Calculated properties

At the r²SCAN level, IrCoLiSi (space group #156) (3/3 superlattice) shows an average volume per atom of 11 Å3/atom.
According to HSE06, FeTa3 (space group #63) has a calculated energy band gap of 0.0 eV.
According to BEEF-vdW, chalcopyrite copper aluminum disulfide has a median photon energy hν for optical transitions of 6.324 eV.
At the PBEsol level, CdPt2Ca2 (space group #71) shows an average volume per atom of 22 Å3/atom.
At the r²SCAN+SOC level, GaCu3Ca2 (space group #166) shows a near-Fermi-level density of states (DOS, window half-width ≈ 0.4 eV) of 0.471 states/eV per atom.
According to DD-r²SCANH, AlInGaScN4 (space group #6) (1/1 superlattice) has a median photon energy hν for optical transitions of 8.013 eV.
At the r²SCAN level, ordered TaMo1.5W1.5 (space group #59) (2/2 superlattice) shows a volumetric mass density of 15.30 g/cm^3, an average distance from each atom to its closest neighbor of 2.745 Å, a unit-cell edge length a of 4.512 Å, a lattice constant b of 9.042 Å, a cell parameter along the c axis of 6.389 Å and a mean bond length at the W site for 8-fold coordination of 2.764 Å.
According to PBEsol, MgCaRbCsSb2 (space group #25) (1/1 superlattice) (remark: doubtful) has a total (electronic + ionic) dielectric constant of 12.
According to PBEsol, NiIr3La2P4 (space group #115) has an average volume per atom of 16 Å3/atom.
At the HISS level, Au2MnRhS4 (space group P2) (1 + 1 superlattice) (remark: doubtful: the cell isn't fully relaxed) shows a calculated energy band gap of 0.0 eV.
At the PBEsol level, MgCdTe2 (space group Pmmm) (3 + 3 superlattice) shows an average volume per atom of 26 Å3/atom.
According to SevenNet-l3i5 (machine-learned potential), a two-dimensional structure of ZnSnS2 (remark: doubtful: it includes the strain energy of another functional's geometry) has a heat of formation of -0.5 eV/atom.
According to PBEsol, Hg2SeS (space group P-4m2) (2 + 2 superlattice) has a bulk modulus B0 of 55 GPa.
According to r²SCAN-L, CuCo3 (space group #44) has a near-Fermi-level density of states (DOS, window half-width ≈ 0.4 eV) of 0.939 states/eV per atom, a DOS spin polarization near EF of -67.73 % and a largest on-site spin moment of 1.657 μB.
At the HSE06 level, YCaSeS (space group #99) (2/2 superlattice) shows a near-Fermi-level density of states (DOS, window half-width ≈ 0.4 eV) of 0.251 states/eV per atom.
At the r²SCAN level, Sc2SiSe (space group #63) shows a unit-cell edge length a of 3.885 Å, a lattice constant b of 21.07 Å, a cell parameter along the c axis of 3.761 Å, a volumetric mass density of 4.249 g/cm^3, an average distance from each atom to its closest neighbor of 2.667 Å and a mean bond length at the Sc site for 6-fold coordination of 2.771 Å.
At the PET-OMat-S (machine-learned potential) level, Zn2Sn2PBi2Sb (space group #1) shows an average volume per atom of 32 Å3/atom.
At the HSE06 level, GaZnPd4Zr2 (space group #164) (1/1 superlattice) shows a calculated energy band gap of 0.0 eV.
According to PET-MAD-S 1.6 (machine-learned potential), Sn2CaSe3 (space group #164) has a heat of formation of -1.0 eV/atom.
At the r²SCAN level, FePrGe2 (space group #63) (remark: doubtful) shows an average volume per atom of 20 Å3/atom.